First-principles data

## polar orthorhombic (Pca21) Hf0.5Zr0.5O2 with Sr on 6.25% of the cation sites and compensating vacancies on 3.12% of the O sites, stress-free, one quasi-random Hf15Zr15Sr2O62 cell
r2SCAN+rVV10 results
remark: not checked against measurements
mean optical permittivity: 4.77

## reaction of TaI₅ with SiH₄ to form Ta(SiH₃)I₄ and HI in the gas phase
PW6B95-D3(BJ)//ωB97X-D3(BJ) results
remark: not checked against measurements; the saddle lies below the separated products
activation enthalpy at 298 K (from separated reactants, singlet path): 98.7 kJ/mol

## bond scission of adsorbed CH₂CNHCH that gives CH₂CNHC* and H* on ruthenium (0001)
harmonic transition-state theory on rev-vdW-DF2 results
remark: this method missed its lab check on barriers
log10 of the forward rate constant in s⁻¹ (200 °C): 9.3
log10 of the forward rate constant in s⁻¹ (300 °C): 10.0
log10 of the forward rate constant in s⁻¹ (400 °C): 10.4
log10 of the backward rate constant in s⁻¹ (300 °C, per site at unit coverages): 6.8

## a-In–Ga–Zn–O with cation ratio In:Ga:Zn = 1:1:4, Zn atom (bonded to 3 O and 1 H; to 4 O without the defect; 1.95 Å from the defect) at an O vacancy holding two H (charge 0; as two H on metals; the missing O was bonded to 1 In and 3 Zn; nearest metals Zn at 1.9 Å, Zn at 2.1 Å, Zn at 2.3 Å, In at 2.6 Å and Zn at 3.1 Å)
r2SCAN results
remark: not checked against measurements; a learned potential made the glass; with the core hole its sign may differ
initial-state Zn 1s binding-energy shift (relative to its element's mean in the defect-free film): 0.33 eV
initial-state Zn 1s binding-energy shift (relative to the same atom without the defect): -0.24 eV

## a-In–Ga–Zn–O with cation ratio In:Ga:Zn = 3:1:2, O atom (bonded to 2 In and 2 Zn; 3.70 Å from the defect) at an O vacancy holding one H (charge -1; as H on metal; the missing O was bonded to 4 In; nearest metals In at 1.9 Å, In at 2.0 Å, In at 2.3 Å, In at 2.3 Å and Ga at 3.5 Å)
r2SCAN results
remark: not checked against measurements; a learned potential made the glass; metals trap two of the electrons, and in HSE06 such forms are almost never as stable as charge +1; without the cell's charged background, about 0.2 eV higher per unit of positive charge; with the core hole its sign may differ
initial-state O 1s binding-energy shift (relative to its element's mean in the defect-free film): 0.05 eV
initial-state O 1s binding-energy shift (relative to the same atom without the defect): -0.16 eV

## adsorbate-free W(110), Cl atom (bonded to 3 W of the surface; one of 2 alike) of reacted AlCl3 (split into AlCl (on W) and 2 × Cl (on W)), adsorbed at a surface density of 0.88 × 10¹⁴ per cm²
r2SCAN ΔSCF on r2SCAN+rVV10 geometries results
remark: its lab check passed, but had no case like this; other products may be lower
core-level Cl 2p3/2 binding energy (from the Fermi level, calibrated to one measured line): 199.61 eV

## HCO adsorbed on Si-terminated C49-TiSi2(021) (axes a < c < b)
optB88-vdW//rev-vdW-DF2 results
remark: the same calculation in rev-vdW-DF2 missed its lab check
formation energy (against CH4(g), H2O(g) and H2(g)): 1.18 eV

## amorphous SiO2 with 4.1 OH per nm², band of the symmetric Si-C stretch of CH3 bonded to Si (mixed with the motion of the slab's own bonds; one mode per cell) at the reacting site after the step O-H* + SiMe3(OEt) → O-SiMe3* + EtOH, 1.5 nm² cell
rev-vdW-DF2 results
remark: such values missed their lab check in r2SCAN+rVV10; one small patch, and a learned potential made the glass; the product may have lower forms; less sure, as it couples to atoms that were held
harmonic wavenumber: 577 cm-1

## hydrogenated amorphous silicon carbonitride (SiCN:H) with 39% H (modelled as Si36N22C28H54), reaction Si-N + CH3OH → Si-OCH3 + H-N of one molecule with one Si-N bond, at one 1.75 Å bond picked for a low transition state, with the attacked Si bonded to 1 H and 3 N, and the leaving N to 3 Si at angles of 113° and 122° to the bond
PBE0-D3(BJ) on r2SCAN+rVV10 geometries results
remark: barely checked against measurements; the glass is a bond-switching model; probably about 0.2 eV too low, to judge by coupled cluster on molecules; the highest of 2 saddles
transition-state energy (relative to the free gas and the empty glass): 0.43 eV
activation barrier (from the molecule's lowest state beside the bond): 1.00 eV

## InGaZnO4 (P2/m), Ir on Ga's site, Ga and Zn ordered in rows, charge +3, spin 1/2, about Cs symmetry, nucleus: Ir with 5 O at 1.79 to 2.04 Å, part of the defect and with the most spin
PBEsol on HSE06 geometries results
remark: transition-metal guests' couplings missed their lab check; much of the isotropic part may be the PAW potential's error; the PAW potential made test molecules' isotropic parts too large; the orbital term is left out, and may be large; the isotropic part lacks core polarization
isotropic ¹⁹³Ir hyperfine coupling a: -42.2 MHz

## CH₃CNH/Rh(111) adsorption system
rev-vdW-DF2 results
remark: this method missed its lab check
formation energy (against CH4(g), NH3(g) and H2(g)): 1.25 eV

## the aqueous reaction HOOCCOOH + Sn(OH)3(OIn(OH)2(H2O)) → In(OH)2(OC(O)(C(O)(OH)))(H2O) + Sn(OH)4, undissociated molecules at 1 mol/L in pure water, no explicit solvent
LC-ωPBE-D3(BJ)/SMD//B3LYP-D4 results
remark: checked against only a few measurements
Gibbs energy of reaction at 25 °C: -41.8 kJ/mol

## Cr adatom on a free-standing 1T-PtS₂ monolayer containing a single top-layer S vacancy
rev-vdW-DF2 on r2SCAN+rVV10 geometries results
remark: not checked against measurements; from below, a trap on the path costs more to leave; assumes that the spin changes freely
barrier to pass through the sheet from where it lands (from above): 1.81 eV
barrier to pass through the sheet from where it lands (from below): 1.60 eV

## indium zinc oxide (amorphous, 1 In per 3 Zn), O atom (bonded to 1 In and 3 Zn; 3.78 Å from the defect) at interstitial H (charge +1; as a hydroxyl; nearest metals Zn at 2.5 Å, Zn at 2.5 Å, Zn at 2.6 Å, Zn at 2.6 Å and Zn at 2.6 Å)
HSE06 on r2SCAN geometries results
remark: such values missed their lab check; a learned potential made the glass; includes a lasting rearrangement of the glass
quadrupole coupling C_Q of ¹⁷O: -2.67 MHz

## amorphous Ga-Zn oxide (Ga:Zn = 5:1), O atom (bonded to 3 Ga; 3.54 Å from the defect) at an O vacancy (charge 0; the missing O was bonded to 2 Ga and 2 Zn; nearest metals Ga at 1.5 Å, Ga at 1.7 Å, Zn at 2.5 Å, Zn at 2.6 Å and Ga at 3.3 Å)
LAK on r2SCAN geometries results
remark: such values missed their lab check; a learned potential made the glass
quadrupole coupling C_Q of ¹⁷O: 4.89 MHz

## 4H-carborundum, nearest-neighbor Fᵢ–Oᵢ pair, 4H polytype, charge -1, Cs symmetry, local vibrational mode: the only one, an asymmetric C-O-Si stretch
RPBE at r2SCAN's lattice results
harmonic wavenumber: 1141 cm-1

## Sn at the coincidence interface of Cu(111) with Al-terminated wurtzite AlN(0001), substituting on the most compressed Cu site, one solute atom per 0.72 nm², matched at 13:9 surface cells, rotated by 13.9°, AlN strained by -2.2% and -2.2%
r2SCAN results
remark: not checked against measurements; an idealized interface, with no sites tried inside the AlN
segregation energy from a substitutional site in bulk Cu (negative if bound): 0.11 eV

## a-In–Ga–Zn–O with cation ratio In:Ga:Zn = 2:1:1, O atom (bonded to 3 In and 1 Zn; 3.80 Å from the defect) at interstitial H (charge -1; as a hydroxyl; nearest metals Ga at 2.4 Å, In at 2.5 Å, In at 2.6 Å, Zn at 2.7 Å and In at 3.0 Å)
r2SCAN results
remark: not checked against measurements; a learned potential made the glass; it may ionize in a larger cell; metals trap two of the electrons, and in HSE06 such forms are almost never as stable as charge +1; without the cell's charged background, about 0.2 eV higher per unit of positive charge; with the core hole its sign may differ
initial-state O 1s binding-energy shift (relative to its element's mean in the defect-free film): -0.24 eV
initial-state O 1s binding-energy shift (relative to the same atom without the defect): -0.48 eV

## H-covered Si(001)-2×1, with one Ga atom just under the site, reaction H* + H* → H2(g) (recombinative desorption) at the two atoms of one dimer (Si-H and Si-H), 2.36 nm² cell
HSE06-D3(BJ)//r2SCAN+rVV10 results
remark: r2SCAN+rVV10 missed its lab check on barriers
reverse barrier (from the adsorbed products): 0.63 eV

## gas-phase reaction ZnI2 + HF → ZnFI + HI
transition-state theory on PBE0-D3(BJ) results
remark: not checked against measurements; the saddle lies below the separated products; the barrier from the reactants' complex may be much higher
log10 of the rate per molecule in s⁻¹ under 100 Pa of the co-reactant (200 °C): -2.6
log10 of the rate per molecule in s⁻¹ under 100 Pa of the co-reactant (300 °C): -1.4
log10 of the rate per molecule in s⁻¹ under 100 Pa of the co-reactant (400 °C): -0.5

## a Si vacancy near the interface of SiO2 on 4H-SiC(11-20), 6.8 Å into the 4H-SiC from interface 2, at a site bonded to 4 C
HSE06 results
remark: one site in one model; this method missed its lab check
transition level above valence band of 4H-SiC (-1/-2): 2.43 eV
transition level below conduction band of 4H-SiC (-1/-2): 0.70 eV
transition level above valence band of amorphous SiO2 (-1/-2): 4.57 eV
transition level below conduction band of amorphous SiO2 (-1/-2): 2.91 eV
transition level above valence band of 4H-SiC (-2/-3): 2.74 eV
transition level below conduction band of 4H-SiC (-2/-3): 0.39 eV

## Sr₃Ti₂O₇:K,Ta (RP structure, 1 K_Sr and 1 Ta_Ti per 2 f.u.), lowest arrangement found, stress-free, space group Amm2, the ideal Ruddlesden-Popper cell's axes a ≤ b
r2SCAN+rVV10 results
remark: not checked against measurements
lattice constant a: 3.915 Å
lattice constant b: 3.915 Å
lattice constant c: 20.513 Å
volume per formula unit: 157.24 Å³
mean bond angle at the anions that join octahedra: 176.4 degrees

## a-Al₂O₃ (7.2 OH/nm²), full inhibitor layer of benzenethiol (bound by PhSH + OH* → C6H5S* + H2O), inhibitor coverage 2.7 nm⁻² (molecules), 1.11 nm² cell
optB88-vdW//r2SCAN+rVV10 results
remark: r2SCAN+rVV10 missed its lab check on layers' densities and losses; one patch of a glass that a learned potential made; the full layer is unfavourable at 200 °C and 100 Pa; the slab has a lower form
mean reaction energy per molecule: -0.08 eV
reaction energy of putting back the most weakly held molecule: 0.19 eV

## organosilica glass (SiCOH) with Si:CH3 = 3:2 (model composition Si₂₇C₁₈O₄₅H₅₄), one CO2 molecule, guest in the most stable position of one cell, its centre 2.52 Å from the nearest atom of the empty glass, nearest guest–host pair O–H at 2.55 Å
rev-vdW-DF2 on r2SCAN+rVV10 geometries results
remark: not checked against measurements; the glass is a bond-switching model
solution energy (from the free gas, negative if bound): -0.26 eV

## a-In–Ga–Zn–O with cation ratio In:Ga:Zn = 4:1:1, O atom (bonded to 1 In, 1 Ga and 1 Zn; 3.22 Å from the defect) at an O vacancy (charge +2; the missing O was bonded to 3 In and 1 Ga; nearest metals In at 2.2 Å, In at 2.4 Å, Ga at 2.6 Å, In at 2.8 Å and In at 3.8 Å)
HSE06 on r2SCAN geometries results
remark: such values missed their lab check; a learned potential made the glass
quadrupole coupling C_Q of ¹⁷O: 6.97 MHz

## tetragonal (P42/nmc) ZrO₂:Sr with Sr at a cation-site fraction of 3.12% and compensating V_O at an O-site fraction of 1.56%, coherent with the (001) plane of the polar phase at 0% biaxial strain, in its own most stable orientation, one SQS supercell (Zr₃₁SrO₆₃)
r2SCAN+rVV10 results
density: 5.972 g/cm³
effective polar phonon frequency: 176 cm-1

## gas-phase electron–SiOI collision process yielding the SiO⁺ fragment ion, a neutral I atom and 2 free electrons
CCSD(T)//ωB97X-D3(BJ) results
remark: not checked against measurements
thermochemical threshold energy at 0 K: 11.98 eV

## isolated neutral P–Zn diatomic system, lowest-lying state found, measured from the free-atom dissociation limit
scalar-relativistic CCSD(T) results
remark: not checked against measurements
interaction energy (1.8 Å apart): 1.634 eV
interaction energy (2 Å apart): 0.429 eV
interaction energy (2.2 Å apart): 0.079 eV

## amorphous In-Ga-Zn oxide (In:Ga:Zn = 2:3:1), O atom (bonded to 3 Ga; 3.59 Å from the defect) at an O vacancy (charge 0; the missing O was bonded to 2 In and 1 Ga; nearest metals In at 2.2 Å, In at 2.3 Å, Ga at 2.9 Å, In at 3.0 Å and Zn at 3.4 Å)
r2SCAN results
remark: not checked against measurements; a learned potential made the glass; it may ionize in a larger cell; with the core hole its sign may differ
initial-state O 1s binding-energy shift (relative to its element's mean in the defect-free film): -0.16 eV
initial-state O 1s binding-energy shift (relative to the same atom without the defect): -0.01 eV

## zinc-blende ZnS, Cu_Zn, lowest-energy configuration for each charge state
r2SCAN results
remark: not checked against measurements
relaxation volume (charge 0): -3.6 Å³
slope of the formation energy with tensile biaxial strain in the (001) plane (charge 0, minimum over orientations): -31 meV/%
slope of the formation energy with tensile biaxial strain in the (001) plane (charge 0, maximum over orientations): 37 meV/%
slope of the formation energy with tensile strain under uniaxial stress along [110] (charge 0, minimum over orientations): -16 meV/%
slope of the formation energy with tensile strain under uniaxial stress along [110] (charge 0, maximum over orientations): 19 meV/%

## clean (100)-oriented TiN surface, tricarbonyl(trimethylenemethane)ruthenium adsorbed on a full inhibitor layer of butanal (bound by butanal → C4H7O* + ½ H2; 5.6 per nm²), 1.78 nm² of surface per supercell
rev-vdW-DF2//r2SCAN+rVV10 results
remark: not checked against measurements; its electronic state is in doubt
molecular adsorption energy (negative if bound): -0.39 eV

## HfSiO4 (I41/amd), vacancy of O, charge +1, spin 1/2, about Cs symmetry, nucleus: O with 1 Si at 1.61 Å and 2 Hf at 2.22 to 2.23 Å, 1.61 Å from the atom with the most spin
HSE06 results
remark: this charge is never the stable one
principal ¹⁷O hyperfine value (smallest in size): -38.9 MHz
principal ¹⁷O hyperfine value (middle in size): -40.2 MHz
principal ¹⁷O hyperfine value (largest in size): -80.3 MHz
core-polarization part of the isotropic ¹⁷O hyperfine coupling: 9.91 MHz